First-principles data

Within r2SCAN, the (010) surface of Zr2Ta3Si4 (space group P21/c) (3.4 Å film) is found to have a specific surface energy of 2.61 J m⁻².
The (010) facet of Nb₂Co₃Cu intermetallic (space group Ama2, #40) (8.2 Å slab) was studied in PBEsol, where its specific surface energy equals 2.68 J m⁻².